Computed values

Within rev-vdW-DF2, La2GeBr2 (space group #164) (sheared by +1.12% between the [1-100] and [11-20] axes) (remark: doubtful) is found to have an electron effective mass m* of 0.29 m_0. Within PET-OMAD-S (machine-learned potential), HfRh5 (space group #65) is found to have a bulk elastic modulus of 239 GPa. Within HLE17, ordered Zr0.5Ti0.5S2 (space group #10) (-3% equibiaxial strain in (100)) is found to have a calculated Eg (direct) of 0.461 eV. FePt2Pd6 (space group #12) (sheared by +4.5% between the [001] and [010] axes) was studied in HSE06 hybrid DFT, where its near-Fermi-level density of states (DOS, window half-width ≈ 0.2 eV) equals 0.477 states/eV per atom, its spin polarisation in the vicinity of the Fermi level equals -48.18 % and its largest single-site spin moment (m_max) equals 3.826 μ_B. RbLiZnTe2 (space group I-4m2) (on the lattice of KLiZnTe2) was studied in r2SCAN meta-GGA, where its G_Hill equals 15.99 GPa, its Young's modulus (Voigt–Reuss–Hill average) equals 40.43 GPa, its elastic tensor component C11 equals 62.00 GPa, its elastic tensor component C12 equals 10.89 GPa and its elastic tensor component C13 equals 17.02 GPa. BaZn2P2 (space group #164) was studied in HSE06 hybrid DFT (remark: doubtful: it includes the strain energy of another functional's geometry), where its E_form equals -0.76 eV per atom. Within MVS, lead disulfide (PbS2) (space group #186) is found to have a calculated energy band gap of 0.77 eV. Within DFT-LDA, FeB-type titanium monoboride is found to have a near-Fermi-level density of states (DOS, window half-width ≈ 0.2 eV) of 0.519 states/eV per atom. Within PET-OMat-S (machine-learned potential), Mo2RhCo5 (space group #38) (remark: without LO-TO splitting) is found to have a maximum zone-center phonon frequency (no LO-TO splitting) of 284 cm^-1. In4SnSe8 (space group #160) was studied in r2SCAN-L (remark: doubtful: it includes the strain energy of another functional's geometry), where its E_form equals -0.57 eV per atom. CaNi4O8 (space group #166) was studied in MS0, where its calculated energy band gap equals 0.22 eV. Fe7Pd9 (space group #139) (+0.5% equibiaxial strain in (110)) was studied in HSE06 hybrid DFT (remark: not the ground state), where its calculated energy band gap equals 0.00 eV. Within HSE12, silyl chloride (SiH3Cl) (space group #36) is found to have an electron effective mass m* of 0.70 m_0. Within rVV10, C4H12F4O2Se2Sn2 (space group #2) is found to have a frequency of the lowest Γ-point optical mode (negative values denote imaginary frequencies) of 51.51 cm^-1. Within r2SCAN meta-GGA, Hf3NbN4 (space group #15) is found to have a near-Fermi-level density of states (DOS, window half-width ≈ 0.4 eV) of 0.290 states/eV per atom and an energy relative to the Pmmm ordering of -14.93 meV atom⁻¹. Within DFT (PBEsol), Na2NiCrF7 (space group Imma) (-1% biaxial strain in the (001) plane) is found to have an electron effective mass m* of 2.45 m_0.